exchange reaction MoBr₄(g) + BCl₃(g) → MoBr₃Cl(g) + BBrCl₂(g) by r2SCAN-D4 on a saddle from the learned potential OrbMol-v2 (remark: not checked against measurements; DFT didn't confirm this saddle) -> transition-state electronic energy relative to the separated reactants, triplet path, step 1 of 2 9.6 kJ/mol
the gas-phase oxygen transfer Cu(hfac) + N2O → CuO(hfac) + N2, hfac: hexafluoroacetylacetonate by PW6B95-D3(BJ) on a saddle from the learned potential OrbMol-v2 (remark: not checked against measurements; DFT didn't confirm this saddle; a far lower saddle may exist) -> transition-state electronic energy relative to the separated reactants, triplet path, step 1 of 2 152.0 kJ/mol
gas-phase reaction between VCl₄ and SiCl₂ yielding the insertion product V(SiCl₃)Cl₃ by r2SCAN-D4 on a saddle from the learned potential OrbMol-v2 (remark: not checked against measurements; DFT didn't confirm this saddle) -> saddle-point electronic energy relative to the reactant asymptote on the doublet potential energy surface -21.2 kJ/mol
the gas-phase oxidative addition CoCl2 + N2H4 → Co(NH2)2Cl2 by PW6B95-D3(BJ) on a saddle from the learned potential OrbMol-v2 (remark: not checked against measurements; DFT didn't confirm this saddle) -> transition-state electronic energy relative to the separated reactants (quartet path, step 2 of 2) 87.4 kJ/mol, transition-state electronic energy relative to the separated reactants (sextet path) 374.7 kJ/mol
gas-phase activation of CH₄ by Cu(acac) to give the oxidative addition product CuH(acac)(CH₃), acac: acetylacetonate by PW6B95-D3(BJ) on a saddle from the learned potential OrbMol-v2 (remark: not checked against measurements; DFT didn't confirm this saddle) -> E(TS) − E(separated reactants), triplet path 374.9 kJ/mol
gas-phase reaction Pt(CH₃O)F₅ + CH₃OH → Pt(CH₃O)₂F₄ + HF by ωB97M-V on a saddle from the learned potential OrbMol-v2 (remark: not checked against measurements; DFT didn't confirm this saddle; a species has a lower, rearranged form; strong spin-orbit coupling is left out) -> transition-state electronic energy relative to the separated reactants, triplet path, step 1 of 2 -13.4 kJ/mol
gas-phase reaction of IrCl₃ with Si₂H₆ giving the oxidative-addition product Ir(SiH₃)₂Cl₃ by PBE0-D3(BJ) on a saddle from the learned potential OrbMol-v2 (remark: not checked against measurements; DFT didn't confirm this saddle; strong spin-orbit coupling is left out) -> electronic energy of the singlet transition state relative to the separated reactants -106.6 kJ/mol
exchange reaction MoO₂(C₂H₅)Cl(g) + Zn(C₂H₅)₂(g) → MoO₂(C₂H₅)₂(g) + Zn(C₂H₅)Cl(g) by PBE0-D3(BJ) on a saddle from the learned potential OrbMol-v2 (remark: not checked against measurements; DFT didn't confirm this saddle) -> electronic energy of the singlet transition state relative to the separated reactants -21.6 kJ/mol
abstraction SiHCl₃(g) + F(g) → SiCl₃(g) + HF(g) by PW6B95-D3(BJ) on a saddle from the learned potential OrbMol-v2 (remark: not checked against measurements; DFT didn't confirm this saddle) -> saddle-point electronic energy relative to the reactant asymptote on the doublet potential energy surface -4.5 kJ/mol
the gas-phase oxidative addition IrCl3 + CH4 → IrH(CH3)Cl3 by ωB97M-V on a saddle from the learned potential OrbMol-v2 (remark: not checked against measurements; DFT didn't confirm this saddle; strong spin-orbit coupling is left out) -> relative electronic energy of the singlet TS for step 1 of 2 (separated reactants taken as zero) 41.4 kJ/mol, relative electronic energy of the singlet TS for step 2 of 2 (separated reactants taken as zero) 49.5 kJ/mol
silylation channel of the gas-phase CrO₂Cl₂ + SiHCl₃ reaction leading to CrO₂(SiCl₃)Cl + HCl by r2SCAN-D4 on a saddle from the learned potential OrbMol-v2 (remark: not checked against measurements; DFT didn't confirm this saddle) -> electronic energy of the singlet transition state relative to the separated reactants 144.6 kJ/mol
the gas-phase oxidative addition Cu(acac) + SiH2Cl2 → Cu(SiH2Cl)(acac)Cl, acac: acetylacetonate by PW6B95-D3(BJ) on a saddle from the learned potential OrbMol-v2 (remark: not checked against measurements; DFT didn't confirm this saddle) -> E(TS) − E(separated reactants), triplet path 139.8 kJ/mol
gas-phase ligand exchange NbCp(CO)4 + AlCl3 → NbCl(CO)4 + AlCpCl2 by PBE0-D3(BJ) on a saddle from the learned potential OrbMol-v2 (remark: not checked against measurements; DFT didn't confirm this saddle) -> relative electronic energy of the singlet TS for step 2 of 2 (separated reactants taken as zero) 36.3 kJ/mol
gas-phase reaction of RhH(PF₃)₃ with H₂ giving the oxidative-addition product RhH₃(PF₃)₃ by PW6B95-D3(BJ) on a saddle from the learned potential OrbMol-v2 (remark: not checked against measurements; DFT didn't confirm this saddle) -> relative electronic energy of the singlet TS for step 1 of 2 (separated reactants taken as zero) -6.9 kJ/mol
gas-phase reaction between MoBr₄ and SiCl₂ yielding the insertion product Mo(SiBrCl₂)Br₃ by PBE0-D3(BJ) on a saddle from the learned potential OrbMol-v2 (remark: not checked against measurements; DFT didn't confirm this saddle) -> transition-state electronic energy relative to the separated reactants, triplet path, step 2 of 2 -106.0 kJ/mol
gas-phase protolysis Ru(CH3)Cp(CO)2 + HCOOH → Ru(HCOO)Cp(CO)2 + CH4 by PBE0-D3(BJ) on a saddle from the learned potential OrbMol-v2 (remark: not checked against measurements; DFT didn't confirm this saddle) -> relative electronic energy of the singlet TS for step 2 of 2 (separated reactants taken as zero) 112.3 kJ/mol
gas-phase addition of N₂H₄ to CrO₂Cl₂ to form CrO(NH₂NH)(OH)Cl₂ by PBE0-D3(BJ) on a saddle from the learned potential OrbMol-v2 (remark: not checked against measurements; DFT didn't confirm this saddle) -> electronic energy of the singlet transition state relative to the separated reactants 30.9 kJ/mol
exchange reaction WOF₄(g) + TiCl₄(g) → WOClF₃(g) + TiCl₃F(g) by r2SCAN-D4 on a saddle from the learned potential OrbMol-v2 (remark: not checked against measurements; DFT didn't confirm this saddle) -> relative electronic energy of the singlet TS for step 2 of 2 (separated reactants taken as zero) -19.3 kJ/mol
gas-phase abstraction SiH(N(CH3)2)3 + F → Si(N(CH3)2)3 + HF by ωB97M-V on a saddle from the learned potential OrbMol-v2 (remark: not checked against measurements; DFT didn't confirm this saddle) -> saddle-point electronic energy relative to the reactant asymptote on the doublet potential energy surface -7.6 kJ/mol
gas-phase oxidative addition Cu(hfac) + SiH2Cl2 → CuH(SiHCl2)(hfac), hfac: hexafluoroacetylacetonate by r2SCAN-D4 on a saddle from the learned potential OrbMol-v2 (remark: not checked against measurements; DFT didn't confirm this saddle) -> transition-state electronic energy relative to the separated reactants, triplet path, step 2 of 2 140.6 kJ/mol
the gas-phase protolysis Ni(EtCp)2 + HCl → Ni(EtCp)Cl + EtCpH, EtCpH: 1-ethylcyclopentadiene by ωB97M-V on a saddle from the learned potential OrbMol-v2 (remark: not checked against measurements; DFT didn't confirm this saddle) -> E(TS) − E(separated reactants), triplet path 48.2 kJ/mol